| Compound | Space group | Case | Method | Remark | Result |
|---|---|---|---|---|---|
| elementary step Al(N(CH₃)₂)2* + RuCl₄* → Al(N(CH₃)₂)2Cl* + RuCl₃* on RuAl(110) with mixed Al/Ru termination | - | - | rev-vdW-DF2 | - | breaking Ru-Cl bond distance at the TS 2.55 Å; Al-Cl bond length in the transition state (forming bond) 2.69 Å; TS imaginary mode frequency with a frozen slab (absolute value) 30 cm^-1; net Bader charge of the adsorbate at the transition state -1.25 e; zero-point vibrational energy correction to the forward reaction barrier -0.02 eV |
| an As dangling bond (backed by two Ga and one Al) near the interface of Al2O3 on As-terminated GaAs(001) | - | 1.0 Å into the GaAs from interface 2, the lower As-terminated (001) face of GaAs against Al2O3, total charge 0, reaction: As-H + H′2 → As-H′ + HH′ | HISS | one path at one site in one model; not checked against measurements | energy of reaction (final minus initial state) -0.19 eV |
| SiH₃CH₃ on Si-terminated tetragonal MoSi₂(112) in the presence of preadsorbed bromine (6.5 × 10¹⁴ atoms/cm²) | - | surface cell area 1.24 nm² | rev-vdW-DF2 | this method missed its lab check on clean surfaces; the surface itself rearranges; the layer has a lower arrangement that the search missed | adsorbate binding energy (negative = attractive) -0.29 eV; change in E_ads with respect to the pristine surface (positive = less strongly bound) 0.03 eV |
| interstitial C defect in the near-interface region of an Al₂O₃/4H-SiC(0001) stack | - | 1.0 Å into the amorphous Al2O3 from interface 1, the Si face, (0001), of 4H-SiC against Al2O3, bonded to 1 O + 1 Si at charge +2, bonded to 1 Al + 1 H + 1 O + 1 Si at charge -2 | HSE06 | one site in one model; includes a wider rearrangement of the stack; the defect moves or rebonds away from this site; this method missed its lab check | U_eff (q = 0) 0.52 eV |
| bare rutile TiO₂(110) | - | ordered monolayer of the alcohol C10H5F17O (R-OH → RO* + H*, R = 1H,1H,2H,2H-perfluorodecyl, H* on a surface anion), grafting density 2.61 molecules/nm², 1 per simulation cell | rev-vdW-DF2 | sensitive to the slab's thickness | number of gauche torsions along the tails, Ng 0 per cell; ⟨N_bonds⟩ (molecule–surface) 1 per molecule; molecule–substrate bond length d(O–Ti) 1.82 Å |
| gas-phase formation of RuHF₄ and GeH₃F from RuF₅ and GeH₄ via ligand exchange | - | - | r²SCAN-D4//ωB97X-D3(BJ) | not checked against measurements | ΔH of reaction at 298 K -114.0 kJ/mol |
| rutile SnO₂ | P4₂/mnm | Rh_Sn, energetically preferred configuration in each charge state | r2SCAN | the supercell may bias an open shell's anisotropy; not checked against measurements | lowest eigenvalue of the elastic dipole tensor in charge state 0 (positive for lattice expansion) -6.7 eV; second-largest principal component of the elastic dipole tensor for charge state 0 (positive if the defect expands the lattice) -5.1 eV; P1 in the 0 charge state (elastic dipole principal values ordered P1 ≥ P2 ≥ P3, positive for dilatation of the crystal) -4.9 eV |
| gaseous SiF(OMe)2 | - | name: fluorodimethoxosilicon | G0W0@ωB97X-D3(BJ)//ωB97X-D3(BJ) | not checked against measurements | vertical ionization energy from occupied level 13 (counted from the HOMO, degenerate levels as one) 17.1 eV; vertical ionization energy from occupied level 14 (counted from the HOMO, degenerate levels as one) 17.1 eV; vertical ionization energy from occupied level 15 (counted from the HOMO, degenerate levels as one) 18.6 eV; vertical ionization energy from occupied level 16 (counted from the HOMO, degenerate levels as one) 23.1 eV; vertical ionization energy from occupied level 17 (counted from the HOMO, degenerate levels as one) 31.4 eV; vertical ionization energy from occupied level 18 (counted from the HOMO, degenerate levels as one) 32.0 eV |
| gas-phase ion-pair formation e⁻ + Mg(NMe2)(OH) → Mg(OH)⁻ + NMe2⁺ (rearranged) + e⁻ | - | - | r²SCAN-D4//ωB97X-D3(BJ) | not checked against measurements | thermodynamic energy threshold E_thr at 0 K 7.53 eV |
| the reaction N2* → 2 N* on Al/Cu-terminated θ-CuAl2(101) | - | - | harmonic transition-state theory on optB88-vdW//rev-vdW-DF2 | the same calculation in rev-vdW-DF2 missed its lab check on barriers | log10 of the forward rate constant in s⁻¹ at 200 °C 7.0; log10 of the forward rate constant in s⁻¹ at 300 °C 7.4; log10 of the forward rate constant in s⁻¹ at 400 °C 7.6; log10 γ at 300 °C, γ = reaction probability per gas-surface collision -4.7 |
| amorphous mixed oxide of indium, gallium and zinc in the atomic proportions 2:1:1 | - | O atom (bonded to 3 In and 1 Zn; 3.15 Å from the defect) at an O vacancy with one H 2.6 Å away (charge -1; as H on metal; the missing O was bonded to 2 In and 2 Zn; the metals nearest to the vacant site are Zn at 1.6 Å, In at 1.9 Å, In at 2.1 Å, Zn at 2.5 Å and Zn at 3.5 Å) | r2SCAN | such values missed their lab check; a learned potential made the glass; metals trap two of the electrons, and in HSE06 such forms are almost never as stable as charge +1 | ¹⁷O QCC (C_Q) 1.46 MHz; quadrupolar asymmetry parameter ηQ 0.24 |
| dissociation step cyclo[CH₂CHCHCHCHCH]_ads → C₆H₆_ads + H_ads on the Rh(100) slab | - | - | r²SCAN+rVV10//rev-vdW-DF2 | the same calculation in rev-vdW-DF2 missed its lab check; the saddle is mainly another motion than the bond's breaking | forward barrier Ea,fwd, referenced to the adsorbed reactant 0.18 eV |